Simulation summary

With rev-vdW-DF2, we obtain for the elementary step AlH2(hfac)* → hfac* + AlH2* over Cu(111) (hfac: hexafluoroacetylacetonate) (remark: DFT didn't follow the whole path) an aluminum-oxygen distance in the activated complex (bond being broken) of 3.96 Å, an absolute value of the transition-state imaginary frequency, frozen slab of 32 cm^-1, a net QTAIM charge on the adsorbate in the transition state of -0.20 e and a ZPE difference between transition state and initial state of -0.03 eV.